DFT results

Within DFT-PBEsol, off-center H on Rh's site in Rh (Fm-3m) (remark: not checked against measurements) is found to have a ΔE_f relative to the most stable H site of 1.60 eV. Hydrogen displaced off-center from the silicon lattice site in nickel monosilicide (Pnma) was studied in DFT-PBEsol (remark: not checked against measurements), where its formation energy relative to the most stable H site in the extreme Ni-rich limit, where a native defect has zero formation energy equals 0.00 eV, its formation energy relative to the most stable H site in the extreme Si-rich limit, where a native defect has zero formation energy equals 1.75 eV and its defect formation energy relative to the lowest-energy H site, with chemical potentials halfway between their extremes equals 0.53 eV. Within DFT-PBEsol, hydrogen displaced off-center from the silicon lattice site in tantalum disilicide (P6222) (remark: not checked against measurements) is found to have a formation energy relative to the most stable H site in the extreme Ta-rich limit, where a native defect has zero formation energy of 0.06 eV, a formation energy relative to the most stable H site in the extreme Si-rich limit, where a native defect has zero formation energy of 2.65 eV and a defect formation energy relative to the lowest-energy H site, with chemical potentials halfway between their extremes of 1.10 eV. Within DFT (r2SCAN), hydrogen displaced off-center from the aluminum lattice site in zirconium trialuminide (I4/mmm) (the 4c Al site, D023 structure) (remark: not checked against measurements) is found to have a formation energy relative to the most stable H site in the extreme Al-rich limit, where a native defect has zero formation energy of 1.78 eV, a formation energy relative to the most stable H site in the extreme Zr-rich limit, where a native defect has zero formation energy of 0.75 eV and a defect formation energy relative to the lowest-energy H site, with chemical potentials halfway between their extremes of 1.21 eV.